Simulation summary

DFT-HSE06 run on Ba4La(BO3)3Te (C2221) finished: calculated minimum direct band gap = 4.37 eV
DFT-r2SCAN run on NaCaVO4 (Cmcm) finished: bulk modulus B_0 = 80 GPa
DFT-r2SCAN run on Ta3O7Br (Cmcm) finished: V/N = 15.9 Å³ per atom
DFT-r2SCAN run on RbBa2VO5 (I4/mcm), interstitial O finished: binding energy of an extra oxygen atom to the host lattice = 0.62 eV, partial atomic volume of a single added O atom = 50.1 Å³, O-induced change in net cell magnetic moment (one atom added) = 0.00 Bohr magnetons
DFT-r2SCAN run on K2W3S4 (Pm-3m), (110) facet finished: surface energy γ = 0.34 J/m²
the study of a defect (r²SCAN+rVV10, against HSE06's band edges) run on ZnGaSnSb3 (Imm2), germanium atom occupying a gallium lattice site finished: E_f(defect) at E_F = (E_V + E_C)/2 for the most favorable chemical potentials = 0.49 eV
r²SCAN+U run on YFe2O5 (Pbam) finished: formation energy from the elements = -2.29 eV atom⁻¹
r²SCAN+rVV10 run on Nb3W2Si3C (P63/mcm), (10-10) facet finished: work function φ = 4.87 eV
DFT-r2SCAN run on Hf5Ir2Cu3AlSn4 (Cmc21) finished: modulus of rigidity (G) = 67 GPa, Young's modulus = 171 GPa
r²SCAN+rVV10 run on La2GaOBrF (Cmcm) (remark: the magnetic order is undecided) finished: total magnetic moment per atom = 0.05 μB/atom
DFT-PBEsol run on VPt8 (I4/mmm), (411) facet finished: work function φ = 5.44 eV
DFT-r2SCAN run on Sc2MnAl3 (P63/mmc) finished: V/N = 17.7 Å³ per atom